At the DFT-HSE06 level, RbRaF6 (P3) (remark: doubtful: it includes the strain energy of another functional's geometry) shows a total energy with respect to the Pm-3-ordered phase of -192.2 meV per atom.